First-principles data

transition-state theory on optB88-vdW//r²SCAN+rVV10 gives the reaction [C4H7O2]* + HfCp(NMe2)3 → NMe2* + [C4H7O2]Hf(C5H5)(NMe2)2 (HfCp(NMe2)3 = (cyclopentadienyl)tris(dimethylamido)hafnium) at a full inhibitor layer of butanoic acid (bound by nPrCOOH + OH* → C4H7O2* + H2O; 3.4 per nm²), less one molecule per cell, on amorphous SiO2 with 4.1×10¹⁴ OH/cm² (10 Pa gas pressure, 1.45 nm² cell) (remark: not checked against measurements; a higher saddle may lie on the way; an unconfirmed saddle; one patch of a glass that a learned potential made; the by-product is still bonded; the separated products may be too high; the slab has a lower form; with estimated vibrations) a log10 of the net rate per site in s⁻¹, ignoring competing reactions (150 °C) of -12.5, a log10 of the net rate per site in s⁻¹, ignoring competing reactions (250 °C) of -9.4 and a log10 of the net rate per site in s⁻¹, ignoring competing reactions (350 °C) of -8.7.
transition-state theory on r²SCAN+rVV10 gives the reaction Ru(EtCp)2 → Ru(EtCp)* + EtCp* (Ru(EtCp)2 = bis(ethylcyclopentadienyl)ruthenium) at a full inhibitor layer of trimethoxy(propyl)silane (bound by Si(nPr)(OMe)3 → SiC5H13O2* + CH2O* + ½ H2; 2.0 per nm²) on bare W(110) (1.48 nm² cell, gas at 10 Pa) (remark: not checked against measurements; a structure isn't fully relaxed; from a constrained structure, not a true saddle; includes a rearrangement of the surface; the final products' energy is unknown; the inhibitors move aside, over an unknown barrier; with estimated vibrations) a log10 of the net rate per site in s⁻¹, ignoring competing reactions (150 °C) of -39.5, a log10 of the net rate per site in s⁻¹, ignoring competing reactions (250 °C) of -32.3 and a log10 of the net rate per site in s⁻¹, ignoring competing reactions (350 °C) of -27.4.
transition-state theory on rev-vdW-DF2//r²SCAN+rVV10 gives the reaction Mo(NMe2)4 → Mo(NMe2)3* + NMe2* (Mo(NMe2)4 = tetrakis(dimethylamido)molybdenum) at a full inhibitor layer of acetylacetone (enol) (bound by Hacac → C5H7O2* + ½ H2; 3.3 per nm²), less one molecule per cell, on clean Mo(110) surface (10 Pa gas pressure, 1.54 nm² cell) (remark: not checked against measurements; a product has no bond to the surface, and might desorb; a structure isn't fully relaxed; from a constrained structure, not a true saddle; the product can fall back, so it assumes a further step that takes 1 s; with estimated vibrations) a log10 of the net rate per site in s⁻¹, ignoring competing reactions (150 °C) of -19.1, a log10 of the net rate per site in s⁻¹, ignoring competing reactions (250 °C) of -18.7 and a log10 of the net rate per site in s⁻¹, ignoring competing reactions (350 °C) of -18.5.
transition-state theory on ωB97M-V//r²SCAN+rVV10 gives the reaction O-H* + SiMe3(NEt2) → O-SiMe3* + HNEt2 (SiMe3(NEt2) = (diethylamino)trimethylsilane) on amorphous Al2O3 with 7.2×10¹⁴ OH/cm² (10 Pa gas pressure, 1.11 nm² cell) (remark: r2SCAN+rVV10 missed its lab check on sticking probabilities; one patch of a glass that a learned potential made; the slab has a lower form) a log10 of the net rate per site in s⁻¹, ignoring competing reactions (150 °C) of -2.3, a log10 of the net rate per site in s⁻¹, ignoring competing reactions (250 °C) of -2.6, a log10 of the net rate per site in s⁻¹, ignoring competing reactions (350 °C) of -2.8 and a log10 of the net rate per site in s⁻¹, ignoring competing reactions (450 °C) of -2.9.
transition-state theory on optB88-vdW//r²SCAN+rVV10 predicts that the reaction N-H* + HfCp(NMe2)3 → N-Hf(C5H5)(NMe2)2* + HNMe2 (HfCp(NMe2)3 = (cyclopentadienyl)tris(dimethylamido)hafnium) at a full inhibitor layer of hexafluoroacetylacetone (enol) (bound by Hhfac + NH2* → C5HO2F6* + NH3; 1.7 per nm²), less one molecule per cell, on amorphous Si3N4 with 4.3 NH2 and 4.3 NH per nm² (1.16 nm² cell, gas at 10 Pa) (remark: not checked against measurements; its edge-sharing tetrahedra may be unusually reactive; one patch of a glass that a learned potential made; the slab has a lower form; with estimated vibrations) has a log10 of the net rate per site in s⁻¹, ignoring competing reactions (150 °C) of 3.1, a log10 of the net rate per site in s⁻¹, ignoring competing reactions (250 °C) of 2.2 and a log10 of the net rate per site in s⁻¹, ignoring competing reactions (350 °C) of 1.2.
transition-state theory on optB88-vdW//r²SCAN+rVV10 predicts that the reaction O-[C3H7Cl2Si]* + HfCp(NMe2)3 → O-Hf(C5H5)(NMe2)2* + [C3H7Cl2Si]NMe2 (HfCp(NMe2)3 = (cyclopentadienyl)tris(dimethylamido)hafnium) at a full inhibitor layer of trichloro(propyl)silane (bound by Si(nPr)Cl3 + H* → SiC3H7Cl2* + HCl; 2.5 per nm²) on amorphous HfO2 with 6.7×10¹⁴ OH/cm² (10 Pa gas pressure, 1.19 nm² cell) (remark: not checked against measurements; from a constrained structure, not a true saddle; one patch of a glass that a learned potential made; the final products' energy is unknown; with estimated vibrations) has a log10 of the net rate per site in s⁻¹, ignoring competing reactions (150 °C) of -37.4, a log10 of the net rate per site in s⁻¹, ignoring competing reactions (250 °C) of -31.6 and a log10 of the net rate per site in s⁻¹, ignoring competing reactions (350 °C) of -27.7.
transition-state theory on r²SCAN+rVV10 gives the reaction [C4H9S]* + SiH2I2 → I* + [C4H9S]SiH2I at a full inhibitor layer of butanethiol (bound by BuSH → C4H9S* + ½ H2; 5.6 per nm²) on clean TiN(100) (10 Pa gas pressure, 1.78 nm² cell) (remark: not checked against measurements; a higher saddle may lie on the way; an unconfirmed saddle; other bonds change too; the reference layer relaxed to a lower form; with estimated vibrations) a log10 of the net rate per site in s⁻¹, ignoring competing reactions (250 °C) of -15.5, a log10 of the net rate per site in s⁻¹, ignoring competing reactions (400 °C) of -12.0 and a log10 of the net rate per site in s⁻¹, ignoring competing reactions (550 °C) of -9.7.
transition-state theory on optB88-vdW//r²SCAN+rVV10 gives the reaction HfCpCl3 → HfCl3* + C5H5* (HfCpCl3 = trichloro(cyclopentadienyl)hafnium) at a full inhibitor layer of aniline (bound by aniline → C6H6N* + ½ H2; 5.4 per nm²) on bare Cu(111) (1.48 nm² cell, gas at 10 Pa) (remark: not checked against measurements; a surface atom is drawn up, over an unknown barrier; from a constrained structure, not a true saddle; the final products' energy is unknown; with estimated vibrations) a log10 of the net rate per site in s⁻¹, ignoring competing reactions (150 °C) of -32.6, a log10 of the net rate per site in s⁻¹, ignoring competing reactions (250 °C) of -26.6 and a log10 of the net rate per site in s⁻¹, ignoring competing reactions (350 °C) of -22.5.
transition-state theory on r²SCAN+rVV10 gives the reaction [C4H9S]* + RuCp2 → C5H5* + [C4H9S]Ru(C5H5) (RuCp2 = bis(cyclopentadienyl)ruthenium) at a full inhibitor layer of butanethiol (bound by BuSH → C4H9S* + ½ H2; 5.7 per nm²) on clean Ru(0001) surface (10 Pa gas pressure, 1.57 nm² cell) (remark: not checked against measurements; a higher saddle may lie on the way; an inhibitor lifts off the surface, over an unknown barrier; from a constrained structure, not a true saddle; includes a rearrangement of the surface; the top may be a constrained point on the way into the layer; with estimated vibrations) a log10 of the net rate per site in s⁻¹, ignoring competing reactions (150 °C) of -42.8, a log10 of the net rate per site in s⁻¹, ignoring competing reactions (250 °C) of -34.7 and a log10 of the net rate per site in s⁻¹, ignoring competing reactions (350 °C) of -29.2.